{"formula": "tetragonal GeO2(110)/Ba2BiSbO6(10-14) junction", "xc": "r²SCAN+rVV10 with HSE06 band edges", "valence band step from Ba2BiSbO6 to GeO2 [eV]": -1.82, "conduction band step from Ba2BiSbO6 to GeO2 [eV]": -0.770}
{"formula": "Au(111) on top of MgGa2O4(001) (spinel structure)", "xc": "r²SCAN+rVV10", "remark": "this method failed a lab check: a work of adhesion's change between two substrates", "work of separation (WoS) [J/m^2]": 0.720, "work of adhesion (lesser of the work of separation and twice the metal surface energy) [J/m^2]": 0.724, "equilibrium contact angle [°]": 114}
{"formula": "YGe on SiGe(001)", "xc": "r²SCAN with HSE06 band edges", "n-type Schottky barrier [eV]": 0.621, "p-type Schottky barrier [eV]": 0.414}
{"formula": "phosphorene monolayer in contact with Al(100)", "xc": "r²SCAN+rVV10", "unrelaxed W_sep [J/m^2]": 0.642, "interlayer distance [angstrom]": 2.58, "work function Φ of the contact [eV]": 4.44, "sheet-induced vacuum level shift [eV]": 0.188}
{"formula": "ThSiO4", "sg": "P21/c", "xc": "r²SCAN", "modulus of rigidity [GPa]": 72, "E [GPa]": 187}
{"formula": "Mn3Co4Ga", "sg": "I4/mmm", "xc": "r²SCAN", "incompressibility [GPa]": 198}
{"formula": "t-ZrO2(100)/CuGaS2(110) stack", "xc": "r²SCAN+rVV10", "work of interfacial separation [J/m^2]": 1.50, "minimum distance across the interface d_min [angstrom]": 1.87, "interface dipole (ID) [eV]": -2.01}
{"formula": "F-43m GaSb(100) on Ima2 Sr2In2O5(100)", "xc": "r²SCAN+rVV10 with HSE06 band edges", "valence band step from Sr2In2O5 to GaSb [eV]": 1.34, "conduction band step from Sr2In2O5 to GaSb [eV]": -0.342}
{"formula": "ZrTe(11-20) on ZnSiO3(110), lattice match 2", "xc": "r²SCAN+rVV10 with HSE06 band edges", "remark": "this method failed a lab check: a barrier's change between two metals on one substrate", "n-type Schottky barrier [eV]": 0.505, "p-type Schottky barrier [eV]": 5.04}
{"formula": "SrWO4(101)/LiO(0001) junction", "xc": "r²SCAN+rVV10 with HSE06 band edges", "valence band step from LiO to SrWO4 [eV]": -1.61, "conduction band step from LiO to SrWO4 [eV]": -0.0219}
{"formula": "ThSe(100)/BaHfN2(001) stack", "xc": "r²SCAN+rVV10", "remark": "this method failed a lab check: work of separation", "work of interfacial separation [J/m^2]": 1.23}
{"formula": "1L-PtSe2/1L-SnS", "xc": "r²SCAN+rVV10 with HSE06 band edges", "conduction band step from SnS to PtSe2 [eV]": -0.894}
{"formula": "AgSbO3/KNbO3 on SrTiO3(001)", "xc": "a dielectric-dependent hybrid with spin–orbit coupling", "valence band step from KNbO3 to AgSbO3 [eV]": 0.630, "computed band gap Eg of AgSbO3 [eV]": 0.999, "computed band gap Eg of KNbO3 [eV]": 2.98}
{"formula": "Sr3SnO(110)/As2Se3(010) stack", "xc": "r²SCAN+rVV10", "remark": "this method failed a lab check: work of separation", "work of interfacial separation [J/m^2]": 1.37}
{"formula": "Te(10-10)/BaSe3(001) stack, lattice match 2", "xc": "r²SCAN+rVV10", "work of interfacial separation [J/m^2]": 0.211, "minimum distance across the interface d_min [angstrom]": 3.11, "interface dipole (ID) [eV]": -0.0965}
{"formula": "hexagonal CdSe(10-10)/tetragonal GeO2(100) junction", "xc": "r²SCAN+rVV10 with HSE06 band edges", "valence band step from GeO2 to CdSe [eV]": 2.66, "conduction band step from GeO2 to CdSe [eV]": 0.368}